Simulation summary

BH2N(C(CH3)(NCH(CH3)2))(CH(CH3)2) adsorbed on Cu(111); detailed balance with unit sticking on r²SCAN+rVV10//rev-vdW-DF2 (remark: the same calculation in rev-vdW-DF2 missed its lab check on binding energies); log10 of the desorption rate constant in s⁻¹ (200 °C): 3.0; log10 of the desorption rate constant in s⁻¹ (300 °C): 6.0; log10 of the desorption rate constant in s⁻¹ (400 °C): 8.0
Co(acac)2 adsorbed on Co/Si-terminated CoSi(100), acac: acetylacetonate; detailed balance with unit sticking on rev-vdW-DF2 (remark: this method missed its lab check on binding energies); log10 of the desorption rate constant in s⁻¹ (200 °C): -10.8; log10 of the desorption rate constant in s⁻¹ (300 °C): -5.5; log10 of the desorption rate constant in s⁻¹ (400 °C): -1.8
chd adsorbed on Ir(111), chd: 1,3-cyclohexadiene; detailed balance with unit sticking on r²SCAN+rVV10//rev-vdW-DF2 (remark: the same calculation in rev-vdW-DF2 missed its lab check on binding energies); log10 of the desorption rate constant in s⁻¹ (200 °C): -12.5; log10 of the desorption rate constant in s⁻¹ (300 °C): -7.1; log10 of the desorption rate constant in s⁻¹ (400 °C): -3.3
adsorbed WOCl on W(110); detailed balance with unit sticking on optB88-vdW//rev-vdW-DF2 (remark: the same calculation in rev-vdW-DF2 missed its lab check on binding energies); log10 of the desorption rate constant in s⁻¹ (200 °C): -50.1; log10 of the desorption rate constant in s⁻¹ (300 °C): -38.1; log10 of the desorption rate constant in s⁻¹ (400 °C): -29.7